optB88-vdW//rev-vdW-DF2 predicts that NH* + * → H* + N* on Al/Ni-terminated NiAl(110), with * a surface site (remark: the same calculation in rev-vdW-DF2 missed its lab check) has an activation barrier from the adsorbed reactant of 1.82 eV.

RPBE//rev-vdW-DF2 gives H loss from BH₂OCH(CH₂N(CH₃)₂)(CH₃)* to give BHOCH(CH₂N(CH₃)₂)(CH₃)* + H* on the Cu(111) facet (remark: the reactant is unbound in this method, so this means little) an activation barrier from the adsorbed reactant of 0.25 eV.

r2SCAN+rVV10//rev-vdW-DF2 gives the reaction HI* → H* + I* on Mo(111) (remark: the same calculation in rev-vdW-DF2 missed its lab check) an activation barrier from the adsorbed reactant of 0.13 eV and an energy of the transition state relative to the gas-phase reactant of -0.79 eV.

r2SCAN+rVV10//rev-vdW-DF2 predicts that the decomposition of surface-bound CCOH to surface-bound CCO and hydrogen adatom on Ru(101̄1) (remark: the same calculation in rev-vdW-DF2 missed its lab check) has an activation barrier from the adsorbed reactant of 1.10 eV.

RPBE//rev-vdW-DF2 gives SiH₂OC(CH₃)(CHC(CH₃)(O))* → SiHOC(CH₃)(CHC(CH₃)(O))* + H* on Ir(211) (remark: a pose with a barely broken bond is lower; the saddle is mainly another motion than the bond's breaking) an activation barrier from the adsorbed reactant of 0.28 eV.

optB88-vdW//rev-vdW-DF2 predicts that the reaction RhCl(CO)2* → Rh(CO)2* + Cl* on Rh(111) precovered with 11.9 H per nm² (1.01 nm² cell) (remark: the same calculation in rev-vdW-DF2 missed its lab check on clean surfaces' barriers) has an activation barrier from the adsorbed reactant of 0.32 eV, an energy of the transition state relative to the gas-phase reactant of -2.46 eV and an energy of the transition state less that on the clean surface, both relative to the gas of 0.84 eV.

rev-vdW-DF2 predicts that SiH₂CH₂CHCH₂* dissociation into CH₂CHCH₂* and SiH₂* on the Co/Si-terminated CoSi₂(110) surface (remark: this method missed its lab check; the barrier may be too low, as DFT didn't follow the whole path; a much lower path may exist) has an activation barrier from the adsorbed reactant of 1.13 eV.

rev-vdW-DF2 predicts that the elementary step CpAl(N(CH₃)₂)2* → CpAl(N(CH₃)₂)* + N(CH₃)₂* over IrAl(110) with mixed Al/Ir termination (remark: this method missed its lab check) has an activation barrier from the adsorbed reactant of 1.11 eV and an energy of the transition state relative to the gas-phase reactant of -2.52 eV.